Computed values

tetragonal Nb4N3 (space group I4/mmm), Ti dissolved, Δμi ≤ 0 and vacancy E_f ≥ 0 as the only bounds on the rich limits, no limits from other compounds by r²SCAN (remark: this method missed its lab check) → equilibrium Ea for Nb-vacancy-assisted diffusion from the ground-state site, Nb-rich 5.17 eV, Q (V_Nb mechanism, equilibrium, N-rich, from the most stable site) 3.54 eV
(0001) surface of β-Si3N4 bearing 6.0 NH2 and 6.0 NH per square nanometer, band of the bend of NH bonded to two Si (mixed with the antisymmetric Si-N stretch of NH bonded to two Si; the lower in wavenumber of 2 such; one mode per cell) at the reacting site after the step Ru(dmbd)(CO)3 → Ru(dmbd)(CO)2* + CO (dmbd = 2,3-dimethylbutadiene), cell area 1.5 nm² by rev-vdW-DF2 (remark: not checked against measurements; the product may have lower forms) → IR intensity per cell with the field normal to the surface 11 km/mol
Si2N2O (space group Cmc21), Mn on Si's site, charge -2, spin 5/2, about C1 symmetry, nucleus: Si with 1 O at 1.64 Å and 3 N at 1.64 to 1.75 Å, 3.0 Å from the atom with the most spin by DD-PBE0 on HSE06 geometries (remark: the isotropic part lacks core polarization) → Fermi-contact hyperfine coupling a for silicon-29 -3.47 MHz, ²⁹Si anisotropic HFCC A_aniso (A∥ = A_iso + 2A_aniso) -0.54 MHz
hydroxyl-terminated wurtzite ZnO(0001) with bridging OH at a surface density of 5.6 nm⁻², adsorbed product of the step O-H* + SnMe(NMe2)3 → O-SnMe(NMe2)2* + HNMe2, adsorbed at an areal density of 0.92/nm² by r2SCAN on r2SCAN+rVV10 geometries (remark: the slab has an unscreened polarization field; the product may have lower forms) → adsorbate-induced VL shift vs. the surface before adsorption 1.05 eV
Si-N bond cleavage in Si(OH)3-N(SiH3)2 (silicon nitride cluster model) by H2O2 in water, O-O bond of H2O2 retained, 3 additional explicit water molecules, 1 M etchant, associative mechanism by LC-ωPBE-D3(BJ)/SMD//B3LYP-D4 (remark: this method missed its lab check) → ΔG of the reactant complex vs. separated reactants (25 °C) 20.9 kJ mol⁻¹, G_rel of the 1st intermediate (adduct, T = 25 °C, referenced to separated reactants) 79.9 kJ mol⁻¹, Gibbs free energy change from the isolated reactants to the second transition state (hydrogen transfer) at 25 °C 101.7 kJ mol⁻¹, Gibbs free energy change from the separated reactants to the second intermediate, an adduct, at 25 °C 53.3 kJ mol⁻¹, free energy of the third transition state (Si-N bond breaking) with respect to the isolated reactants at 25 °C 60.6 kJ mol⁻¹, Gibbs free energy of the product complex relative to the separated reactants at 25 °C 19.5 kJ mol⁻¹
amorphous multicomponent oxide with In, Ga and Zn cations in a mole ratio of 5:1:3, Zn atom (bonded to 4 O; 3.94 Å from the defect) at an O vacancy holding one H (charge +1; as H on metal; the missing O was bonded to 1 In, 1 Ga and 1 Zn; nearest metals Ga at 1.7 Å, Zn at 1.8 Å, In at 2.3 Å, Zn at 3.4 Å and In at 3.5 Å) by HSE06 on r2SCAN geometries (remark: such values missed their lab check; a learned potential made the glass) → QCC C_Q for Zn-67 -23.4 MHz
a-InGaZnO4 (cooling rate 3 K/ps), O atom (neighbours Ga at 1.86 Å (which has 4 O), Ga at 1.86 Å (5 O), Zn at 1.93 Å (4 O)), defect-free quenched configuration #6 by r2SCAN ΔSCF (remark: not checked against measurements; a learned potential made the glass) → O 1s core-level shift (CLS) from the mean O binding energy in the pristine film 0.13 eV
amorphous gallium zinc oxide with an atomic Ga:Zn ratio of 1:2, O atom (of a hydroxyl; neighbours Zn at 2.05 Å (which has 4 O), Ga at 2.19 Å (5 O), Zn at 2.19 Å (5 O); H at 0.968 Å; 0.97 Å from the defect) at interstitial H (charge -1; as a hydroxyl; nearest metals Zn at 2.5 Å, Zn at 2.6 Å, Ga at 2.7 Å, Zn at 2.7 Å and Ga at 2.7 Å) by r2SCAN ΔSCF (remark: a learned potential made the glass; metals trap two of the electrons, and in HSE06 such forms are almost never as stable as charge +1; includes a lasting rearrangement of the glass; without the cell's charged background, about 0.2 eV higher per unit of positive charge) → O 1s core-level shift (CLS) from the mean O binding energy in the pristine film 1.34 eV
amorphous multicomponent oxide with In, Ga and Zn cations in a mole ratio of 1:3:6, In atom (bonded to 5 O; 3.81 Å from the defect) at an O vacancy with one H 4.2 Å away (charge -1; as H on metal; the missing O was bonded to 1 Ga and 3 Zn; the metals nearest to the vacant site are Zn at 1.4 Å, Zn at 1.4 Å, Zn at 1.6 Å, Zn at 3.4 Å and Zn at 3.4 Å) by r²SCAN (remark: such values missed their lab check, which had only other elements; a learned potential made the glass; metals trap two of the electrons, and in HSE06 such forms are almost never as stable as charge +1) → C_Q(¹¹⁵In) 217 MHz, asymmetry parameter of the nuclear quadrupole interaction 0.68
V_Ga near the interface of SiO2 on the polar faces of GaN, 3.9-Å depth in GaN relative to interface 2, (000-1) (N-polar) GaN face adjoining SiO2, bonded to 4 N atoms by HSE (remark: one site in one model; this method missed its lab check) → -1/-2 trap level above the valence band edge of amorphous SiO2 2.84 eV, EC − Et (-1/-2, a-SiO2) 4.64 eV
Hf0.75Zr0.25O2 (polar orthorhombic Pca2₁) doped with Al on 6.25% of the cation sublattice and charge-balanced by vacancies on 1.56% of O sites, zero stress, one Hf23Zr7Al2O63 special quasirandom structure (SQS) by GGA-PBEsol (remark: not checked against measurements) → K_VRH 194 GPa, Hill shear modulus, GH 87 GPa
ceria (CeO2) (space group Fm-3m), Sc_{Ce}, total magnetic moment 2 μB for q = +1 and 1 μB for q = 0 by r²SCAN (remark: the same atoms are lower as another defect; the carrier changes its orbital on the way; from an extrapolated curve; such barriers missed their lab check, and real ones can be far lower) → classical electron trapping barrier from configuration-coordinate potential energy curves, defect charge +1 before capture 0.30 eV, activation barrier for capture of an electron at charge +1, Marcus model 0.44 eV, classical h⁺ capture barrier (CCD curve crossing, q_initial = 0) 0.11 eV, hole capture barrier from Marcus theory (initial charge state 0) 0.13 eV
amorphous Hf2Si2O5N2, reaction Si-N + HBr → Si-Br + H-N of one molecule with one Si-N bond, at one 1.75 Å bond picked for a low transition state and as typical, with the attacked Si bonded to 2 O and 2 N, and the leaving N to 3 Si at angles of 110° and 120° to the bond, in the product by r2SCAN+rVV10 (remark: a learned potential made the glass; other bonds change too; the attacked bond doesn't fully break) → distance of the departing nitrogen atom from the attacked silicon atom 2.11 Å, interatomic distance from the attacked Si center to the Br of the reacting molecule 2.42 Å, separation of the migrating hydrogen from the molecule-derived bromine 2.37 Å, separation between the departing nitrogen and the hydrogen being transferred 1.03 Å
ordered Hf0.5Zr0.5O2 (space group Pc), Ag_{Hf}, polar orthorhombic phase, Hf and Zr in alternate (001) planes, charge +1, spin 1, about C1 symmetry, nucleus: Zr with 7 O at 2.02 to 2.26 Å, 4.37 Å from the atom with the most spin by r2SCAN on HSE06 geometries (remark: hardly checked against measurements for such a metal; a lower, rearranged state exists; the isotropic part lacks core polarization; in a test radical the isotropic part was over 25% off the all-electron value) → ⁹¹Zr dipolar hyperfine term T (A∥ = a_iso + 2T) -0.40 MHz
wurtzite AlN with Y on 8.33% of the cation sites, (0001) film at -2% biaxial strain, one quasi-random Al44Y4N48 cell, uniform polarization reversal through the layered hexagonal structure by GGA-PBEsol → spontaneous polarization Ps (half the switched charge along c) 136.4 μC/cm2
reaction of the HF2⁻ anion with AlCl2(H2O)–NHAl(OH)2(H2O) (model compound for AlN) that cleaves the Al–N linkage in water, explicit solvation by 3 further H2O, 1 mol dm⁻³ etchant, mechanism in which the metal first coordinates the new ligand by PBE0-D3(BJ)/SMD//B3LYP-D4 (remark: this method missed its lab check; the change with temperature is unreliable; the metal has fewer neighbors than in many solids, so may react far more easily than its film; the metal may hold too few waters; ωB97M-V's barriers on metals are below measured ones; forms with a further bridge, which can be much lower, were left out) → log10 of the Eyring rate constant per bond (s⁻¹) at 80 °C and 1 M etchant 3.4
a single Ag adatom on Cu(110) under 1.5% of biaxial compression by transition-state theory on r2SCAN+rVV10 (remark: not checked against measurements) → Γ_hop per path in the second easiest direction at 25 °C 3.4e-05 s⁻¹, Γ_hop per path in the second easiest direction at 100 °C 0.086 s⁻¹, Γ_hop per path in the second easiest direction at 250 °C 650 s⁻¹, Γ_hop per path in the second easiest direction at 400 °C 92000 s⁻¹
HCOOH on O/Ru(0001) at an O precoverage of 9.8 atoms/nm², surface cell area 1.02 nm² by r2SCAN+rVV10//rev-vdW-DF2 (remark: the same calculation in rev-vdW-DF2 missed its lab check on clean surfaces) → adsorption energy ΔE_ads (exothermic negative) -1.21 eV, adsorption energy relative to that on the clean surface (positive = destabilized) -0.19 eV
Mo vacancies on Si-terminated MoSi2(112) (C11b), lowest-energy surface reconstruction found within the (1×1) cell by RPBE + transition-state theory with r2SCAN vibrations (remark: the same calculation in r2SCAN missed its lab check on pure metals' adatoms; its lowest form is Si vacancy plus Mo vacancy plus Si adatom; a lower path may exist; a lower form of the defect may exist; may depend on the cell's size; may not be converged with the cell's size; this form of the face wouldn't be stable in equilibrium; an unusually large prefactor, for which the harmonic approximation is untested) → decimal logarithm of the defect diffusivity in cm²/s for surface migration along [11-1] at 300 °C -35.9, lg(δD) for surface mass transport parallel to [11-1], δD in cm³/s, T = 100 °C, stoichiometric crystal -78.3, lg(δD) for surface mass transport parallel to [11-1], δD in cm³/s, T = 300 °C, stoichiometric crystal -53.1, lg(δD) for surface mass transport parallel to [11-1], δD in cm³/s, T = 400 °C, stoichiometric crystal -46.1
isolated In adatom at the A step of stepped Hf(0001) (square microfacet) by transition-state theory on r2SCAN+rVV10 with PBEsol's prefactor (remark: this method missed its lab check on barriers; the slab's magnetism may be an artefact; the prefactor is assumed, and may be tenfold off) → rate constant k(25 °C) per path for descent of the step by the exchange mechanism 330 s⁻¹, rate constant k(100 °C) per path for descent of the step by the exchange mechanism 31000 s⁻¹, rate constant k(250 °C) per path for descent of the step by the exchange mechanism 5.4e+06 s⁻¹, rate constant k(400 °C) per path for descent of the step by the exchange mechanism 9.5e+07 s⁻¹
bare (110) face of InP, reaction AsH3(g) → AsH2* + H* (dissociative adsorption; AsH2 goes to the In atom and H to the P atom) at two top atoms that face each other across a trough (bare In and bare P), 1.47 nm² supercell by r2SCAN+rVV10 → TS bond length of the new As-In bond 2.70 Å, TS bond length of the new H-P bond 1.71 Å, saddle-point distance R(As···H) of the bond broken in the reaction 1.84 Å, lower limit on νi of the TS imaginary mode 640 cm-1
amorphous indium gallium oxide with an atomic In:Ga ratio of 1:5, O atom (bonded to 1 In and 2 Ga; 3.75 Å from the defect) at an O vacancy with one H 3.0 Å away (charge -1; as H on metal; the missing O was bonded to 3 Ga; the metals nearest to the vacant site are Ga at 1.4 Å, Ga at 1.7 Å, Ga at 2.2 Å, Ga at 3.5 Å and Ga at 3.5 Å) by r²SCAN (remark: such values missed their lab check; a learned potential made the glass; metals trap two of the electrons, and in HSE06 such forms are almost never as stable as charge +1; includes a lasting rearrangement of the glass) → nuclear quadrupole coupling constant C_Q of ¹⁷O 5.29 MHz, asymmetry parameter of the nuclear quadrupole interaction 0.20
In_Co in CoSi2(110) (Co/Si-terminated, site depth 3.8 Å) by BEEF-vdW on rescaled rev-vdW-DF2 geometries (remark: the same calculation in rev-vdW-DF2 missed its lab check on pure metals) → E_sub (In from InH3(g) − 3/2 H2(g), Co to FM bulk Co) 1.88 eV
the reaction Al(CH3)3* → Al(CH3)2* + CH3* on Co(0001) by RPBE//rev-vdW-DF2 (remark: it probably has a faster way to split; an earlier saddle may be higher; a reactant or product has no intact minimum; further bonds break past the saddle) → transition-state energy relative to the gas-phase reactant 0.09 eV